With HSE06, we obtain for the calcium-nitrogen pair (Ca_Hf–N_O) in monoclinic hafnium dioxide (charge 0, spin 1/2, on the O site with 3 Hf at a mean 2.08 Å, about C1 symmetry, nucleus: O with 1 N at 1.37 Å, 2 Hf at 2.15 to 2.16 Å and 1 Ca at 2.37 Å, 1.37 Å from the atom with the most spin) a ¹⁷O principal hyperfine coupling constant (smallest in magnitude) of 12.3 MHz, an oxygen-17 hyperfine interaction tensor eigenvalue with the middle absolute value of 15.0 MHz, a largest-magnitude principal value of the ¹⁷O hyperfine tensor of -81.9 MHz and a core-polarisation term of the isotropic ¹⁷O HFCC of 25.3 MHz.
With harmonic transition-state theory on RPBE//rev-vdW-DF2, we obtain for the reaction Mo(acac)3* → Mo(CH3C(O)CC(CH3)O)(acac)2* + H* on Mo(110) precovered with 4.6 CH3 per nm² (1.75 nm² cell, acac: acetylacetonate) (remark: any barrier to entering the layer is left out; may be too fast, as any rise to the separated fragments isn't counted) a log10 of the reactive sticking probability at 300 °C, assuming no blocking by the layer of -33.9.
Calculations on a Hf atom (in C11H22HfN3; bonded to 3 N and 5 C, and to N of the surface) of reacted HfCp(NMe2)3 (split into C11H22HfN3 (on N and Si) and H (on N)) on adsorbate-free β-Si3N4(0001) (at a coverage of 0.67/nm²) with PBEsol ΔSCF on r2SCAN+rVV10 geometries (remark: not checked against measurements; the surface is metastable, as it has a lower form; other products may be lower; less sure for a transition metal in a compound) yield a binding-energy shift of the Hf 4f7/2 photoemission line relative to the Hf site bonded to 3 N and 5 C in the gas-phase HfCp(NMe2)3 precursor of 1.67 eV.
With harmonic transition-state theory on optB88-vdW//rev-vdW-DF2, we obtain for the reaction Mo(NH3)P* → Mo(NH3)* + P* on Mo/N-terminated β-Mo2N(001) (remark: the same calculation in rev-vdW-DF2 missed its lab check on barriers; an earlier saddle may be higher; no saddle was found on the path) a decadic logarithm of the forward rate coefficient in s⁻¹ at 200 °C of 9.5, a decadic logarithm of the forward rate coefficient in s⁻¹ at 300 °C of 10.4, a decadic logarithm of the forward rate coefficient in s⁻¹ at 400 °C of 11.0 and a log10 of the reverse rate constant in s⁻¹ at 300 °C, per site at unit coverages of 10.6.
Calculations on an ordered monolayer of the thiol C18H38S (R-SH → RS* + H*, R = octadecyl, H* on a surface anion) on bare (100) surface of MgO (Γ = 4.55 molecules nm⁻², 2/cell) with rev-vdW-DF2 (remark: not checked against measurements; protons moved, so the layer isn't quite the equation's product) yield an energy change per molecule on reaction of the gas with the uncoated surface (negative if energy is released) of -2.00 eV and a reaction energy per unit area relative to the uncoated surface and gas-phase molecules (negative = favorable) of -9.1 eV/nm².
With optB86b-vdW, we obtain for a bilayer of α-In2Se3-type Ga2Te3 (fourfold side up) on α-In2Se3-type Ga2Te3 (fourfold side down) in AbBcA BaCcB stacking (sites lettered from the bottom, anions in capitals) (remark: not checked against measurements; rough, as the gap is nearly or fully closed; a layer's own planes slip at some shifts, so it may keep its form only by symmetry) a potential step (top vacuum minus bottom vacuum) of 17.3 mV, an interlayer shear phonon frequency with the layers treated as rigid of 12.3 cm-1, an out-of-plane rigid-layer mode frequency of 20.4 cm-1 and an interlayer electrostatic potential difference (top minus bottom, averaged over each layer's atoms) of 9.0 mV.
With r2SCAN+rVV10//rev-vdW-DF2, we obtain for the reaction Ti(N(CH3)2)4(g) + 4 SiH2I2(g) → TiSi2(s) + 2 SiI4(g) + 2 HN(CH3)2(g) + 2 CH3NCH2(g) + 4 H2(g) (remark: this method missed its lab check, putting depositions too far uphill) a reaction energy (electronic) of 2.60 eV, a ΔG_rxn (200 °C, each gas at 1 bar) of -0.38 eV, a ΔG_rxn (300 °C, each gas at 1 bar) of -0.94 eV and a ΔG_rxn (400 °C, each gas at 1 bar) of -1.51 eV.
With PBEsol, we obtain for the band of the antisymmetric Si-C stretch of CH3 bonded to Si (mixed with the rock of CH3 bonded to Si; the lower in wavenumber of 2 such; one mode per cell) at the reacting site after the step SiMe3Cl → SiMe3* + Cl* on unpassivated Si(100) reconstructed into asymmetric dimers with p(2×2) periodicity (1.2 nm² per periodic cell) (remark: not checked against measurements; the product may have lower forms; rough, from few k-points) an integrated IR absorption intensity per cell, summed over both in-plane polarisations of 15 km/mol.
Calculations on vanadium monocarbide (Fm-3m, #225) (under uniaxial tension along [111], all other stress components relaxed) with r2SCAN (remark: run without spin, though a magnetic state lies lower at the highest stress; past the first instability in r2SCAN) yield a lateral strain ε_lat normal to the plane containing the load axis and [1-10] at 10% longitudinal tensile strain of -1.9 %, a lateral strain ε_lat normal to the plane containing the load axis and [1-10] at 12.5% longitudinal tensile strain of -2.3 %, a lateral strain ε_lat normal to the plane containing the load axis and [1-10] at 15% longitudinal tensile strain of -2.7 %, a lateral strain ε_lat normal to the plane containing the load axis and [1-10] at 17.5% longitudinal tensile strain of -3.2 %, a lateral strain ε_lat normal to the plane containing the load axis and [1-10] at 20% longitudinal tensile strain of -3.7 % and a lateral strain ε_lat normal to the plane containing the load axis and [1-10] at 22.5% longitudinal tensile strain of -4.3 %.
Calculations on gaseous GeEt4 (name: tetraethylgermane) with binary-encounter-Bethe (BEB) theory on G0W0 levels//ωB97X-D3(BJ) (remark: not checked against measurements) yield a Maxwell-averaged electron ionisation rate coefficient ⟨σv⟩ at Te = 2 eV of 6.7e-16 m³/s, a Maxwell-averaged electron ionisation rate coefficient ⟨σv⟩ at Te = 3 eV of 5.7e-15 m³/s, a Maxwell-averaged electron ionisation rate coefficient ⟨σv⟩ at Te = 5 eV of 3.8e-14 m³/s and a Maxwell-averaged electron ionisation rate coefficient ⟨σv⟩ at Te = 10 eV of 2e-13 m³/s.
With a mean-field microkinetic model on r2SCAN+rVV10//rev-vdW-DF2 (worse than guessing on published processes), we obtain for thermal ALD of Mo5Si3 on Si-terminated Mo5Si3(110) from MoI4, then SiH2Cl2 (doses: 10 Pa for 2 s then 100 Pa for 10 s, with 5 s purges) (remark: this model missed its lab check; growth from the precursor alone may be false; some by-products' volatility is assumed; no growth of Mo5Si3; that may be false, as this functional puts deposition too far uphill) a net growth per cycle (GPC) of Mo at 100 °C of 0.00 atoms/nm², a net growth per cycle (GPC) of Si at 100 °C of 0.00 atoms/nm², a net growth per cycle (GPC) of Mo at 200 °C of 0.00 atoms/nm², a net growth per cycle (GPC) of Si at 200 °C of 0.00 atoms/nm², a net growth per cycle (GPC) of Mo at 300 °C of 0.00 atoms/nm² and a net growth per cycle (GPC) of Si at 300 °C of 0.00 atoms/nm².
Calculations on the etch step (*O)Si(CH3)3 + HF(g) + H2O(g) → (*O)SiF(CH3)2 + CH4(g) + H2O(g) (HF replacing CH3, with H2O as the proton's relay) on α-cristobalite SiO2(101) with surface densities of 2.4 × 10^14 cm⁻² OSiMe3 and 2.4 × 10^14 cm⁻² OH (1.63 nm² slab cell) with rev-vdW-DF2//r2SCAN+rVV10 (remark: not checked against measurements) yield a coadsorption energy of the two molecules before reaction (negative = bound) of -1.39 eV, an energy of reaction between the separated reactants and the separated products of -1.89 eV, a reaction energy with products still adsorbed, relative to the separated reactants of -2.25 eV and a total desorption energy of both gaseous products of 0.36 eV.
Calculations on AlI3* → AlI2* + I* on Al/Ir-terminated IrAl(110) with 4.9 I/nm² preadsorbed (slab cell with a surface area of 1.02 nm²) with rev-vdW-DF2 yield an Al-I separation at the saddle point for the dissociating bond of 3.10 Å, a magnitude of the imaginary vibrational wavenumber at the saddle point, slab kept rigid of 30 cm-1, a net QTAIM charge on the adsorbate in the transition state of 0.09 e and a ZPE(TS) − ZPE(reactant state) of -0.01 eV.
Calculations on an O vacancy filled by one H in amorphous In-Ga-Sn oxide, In:Ga:Sn atomic ratio 4:1:1 (EF − E_CBM = 0, vs. ½O2 and ½H2) with HISS (remark: a learned potential made the glass; not checked against measurements) yield a formation energy spread (1σ) over sites at charge +1 of 0.41 eV.
With r2SCAN+rVV10, we obtain for an unsupported 6-cation-layer slab model of the rutile (P42/mnm) TiO2 (101) surface (2×1 surface cell, 50 Å², top and bottom faces each with 1 substitutions of 2 Cl for one O) (remark: the same calculation in HSE06 missed its lab check; the k-mesh can miss a band edge) an ionization energy from the bulk VBM averaged over both surfaces of 8.09 eV.
With r2SCAN, we obtain for an O atom (bonded to 1 Ga and 3 Zn; 3.77 Å from the defect) at an O vacancy holding one H (charge -1; as H on metal; the missing O was bonded to 1 Ga and 3 Zn; nearest metals Ga at 1.7 Å, Zn at 1.9 Å, Zn at 2.1 Å, Zn at 2.3 Å and Ga at 3.5 Å) in amorphous Ga-Zn oxide (Ga:Zn = 1:2) (remark: such values missed their lab check; a learned potential made the glass; metals trap two of the electrons, and in HSE06 such forms are almost never as stable as charge +1) a nuclear quadrupole coupling constant C_Q of ¹⁷O of 2.50 MHz and an electric field gradient asymmetry parameter of 0.68.